DFT results

HSE06 on r²SCAN+rVV10 geometries predicts that rs-Al0.67Sc0.33N doped with 4.17 cation% Be and 4.17 anion% O (fully relaxed Al30Sc16Be2N46O2 supercell, one special quasi-random structure) (remark: this method missed its lab check) has a calculated energy band gap (counting any defect levels) of 2.64 eV. HSE06 on r²SCAN+rVV10 geometries gives Hf0.5Zr0.5O2 in the polar orthorhombic Pca2_1 structure with Ga replacing 6.25% and Sc replacing 6.25% of the cations, charge-balanced by vacancies on 3.12% of the O sites (fully relaxed Hf14Zr14Ga2Sc2O62 supercell, one special quasi-random structure) (remark: not checked against measurements; a more distorted form of the stress-free polar phase is lower) a calculated energy band gap (counting any defect levels) of 5.31 eV. DD-PBE0 on r²SCAN+rVV10 geometries predicts that anatase TiO2 with 4 Ti replaced by Hf in a supercell of 8 formula units (space group P21, single quasi-random configuration, relaxed stress-free cell) (remark: not checked against measurements) has a calculated energy band gap of 4.04 eV. PBEsol predicts that rock-salt SrO (remark: this method missed its lab check) has a calculated energy band gap of 3.19 eV. When it is measured, the band gap is 5.8 eV. PBEsol predicts that wurtzite GaN with 8.33% In on the cation sublattice ((0001) film, equibiaxial strain -1%, one SQS realization, cell contents Ga44In4N48) (remark: the same calculation in HSE06 missed its lab check) has a calculated energy band gap (counting any defect levels) of 1.63 eV. HSE06 on r²SCAN+rVV10 geometries gives the polar orthorhombic Pca21 phase of HfO2 in which aluminum replaces 12.5% of the cations, filling consecutive cation planes normal to c one at a time, and 3.12% of the oxygen atoms are removed for charge balance (stress-free Hf28Al4O62 supercell, uniform polarization switching through the Pbcm phase, oxygen passing through the cation planes) a calculated energy band gap (at the transition state) of 5.31 eV. HSE06 on r²SCAN+rVV10 geometries predicts that ZrO2:Y (monoclinic P21/c, Y = 6.25% of cations, compensating V_O = 1.56% of O sites, adjacent cation planes ⊥ polar-phase b filled sequentially with Y) (variable-cell relaxation to zero stress, Zr30Y2O63 supercell) (remark: not checked against measurements) has a calculated energy band gap (counting any defect levels) of 5.03 eV. HSE06 on r²SCAN+rVV10 geometries predicts that antipolar orthorhombic (Pbca) HfO2 with Si on 12.5% of the cation sites (stress-free, one quasi-random Hf28Si4O64 cell) (remark: not checked against measurements) has a calculated energy band gap (counting any defect levels) of 5.47 eV.